Calculated properties

At the r²SCAN level, a Si vacancy with added 4 H near the interface of HfO2 on Si(001) (3.1 Å into the Si from interface 1, the upper (001) face of Si against HfO2) (remark: one site in one model; its depth differs with its charge; the same calculation in HSE06 missed its lab check) shows a (+2/+1) charge transition level above the Si VBM of 0.08 eV and a (+1/0) charge transition level above the Si VBM of 0.21 eV.